Computed values

- non-crystalline In–Ga–Zn oxide with [In]:[Ga]:[Zn] = 5:1:6, Zn atom (bonded to 4 O; to 5 O without the defect; 3.53 Å from the defect) at interstitial H (charge -1; as a hydroxyl; nearest metals In at 2.6 Å, Zn at 2.6 Å, In at 2.7 Å, Zn at 2.7 Å and In at 2.8 Å): r2SCAN (remark: such values missed their lab check; a learned potential made the glass; the structure isn't a minimum in HSE06; it may ionize in a larger cell; metals trap two of the electrons, and in HSE06 such forms are almost never as stable as charge +1) C_Q(⁶⁷Zn) -21.2 MHz, quadrupolar asymmetry 0.28
- bare β-Si3N4(0001), etch step *NH2 + *NH → *N + NH3(g) (NH3 forming from NH2 and a neighbouring NH; once the site has reacted with 3 HCl), 1.50 nm² cell: rev-vdW-DF2//r²SCAN+rVV10 (remark: not checked against measurements; the initial surface may have a lower form; the surface is metastable, as it has a lower form) reaction energy including product desorption 1.55 eV, surface reaction energy before product desorption -0.29 eV
- H-Ge(111) surface with each top Ge atom singly terminated, etch step (*Ge)SiI3 + HF(g) + H2O(g) → *GeH + H2O(g) + SiI3F(g) (HF breaking the last Si-Ge back bond, with H2O as the proton's relay), 1.25 nm² supercell: HSE06-D3(BJ)//r²SCAN+rVV10 (remark: its k-points omit Γ, so the gap may be too wide) calculated E_gap (thin slab, incl. surface states, before reaction) 1.82 eV, vacuum-aligned HOMO level of the starting slab -5.10 eV, position of the slab's lowest empty level prior to reaction, with the vacuum level set to zero -3.28 eV, calculated HOMO–LUMO gap of the thin slab after the step (including surface states, any gaseous product removed) 1.82 eV, top of the slab's occupied states relative to vacuum at the end of the step, with any evolved gas removed -4.87 eV, slab LUMO energy vs. vacuum after reaction, with any gas-phase product removed -3.05 eV
- gaseous RuF(CO)3, name: tricarbonylfluororuthenium: binary-encounter-Bethe (BEB) theory on Hartree-Fock orbitals with an ωB97M-V threshold (remark: not checked against measurements; Hartree-Fock's electronic state may differ from DFT's) total electron ionization cross section at 70 eV 12.5 Å², total electron ionization cross section at 100 eV 13.0 Å², total electron ionization cross section at 200 eV 11.4 Å², total electron ionization cross section at 500 eV 7.30 Å², total electron ionization cross section at 1000 eV 4.58 Å²
- rutile TiO2 supercell (8 formula units) with 1 S substituting for O, stress-free, space group Cm, the ideal rutile cell's axes a ≤ b: r²SCAN+rVV10 (remark: this method missed its lab check; the cell is polar, so this may be a frozen ferroelectric's response; undoped rutile TiO2 comes out much too soft) frequency of the a-polarised soft phonon 92 cm⁻¹, frequency of the b-polarised soft phonon 76 cm⁻¹, wavenumber of the soft transverse optical phonon polarised along c 118 cm⁻¹, soft-mode share of the a-axis lattice permittivity 0.21, ratio of the soft-mode dielectric strength to the ionic permittivity along b 0.11, soft-mode fraction of the ionic dielectric constant along c 0.14
- ordinary Si-Si bond near the interface between SiO2 and Si(001) (model 3), 1.6 Å into the Si from interface 1, total charge +1, reaction: Si-H-Si → Si-Si + H on a nearby anion: HISS (remark: one path at one site in one model; the products have a lower arrangement; not checked against measurements) reverse barrier 1.12 eV, reaction energy (negative = exothermic) 0.60 eV
- dissociative electron attachment to gas-phase ZnCl2(OH2) yielding Cl⁻ and ZnCl(OH2): ωB97M-V//ωB97X-D3(BJ) (remark: not checked against measurements) Eth (thermochemical, 0 K) 0.99 eV
- gas-phase dissociative ionization e⁻ + BMe2(NSi2H6) → BMe2⁺ + NSi2H6 + 2 e⁻: CCSD(T)//ωB97X-D3(BJ) (remark: not checked against measurements) Eth (thermochemical, 0 K) 11.90 eV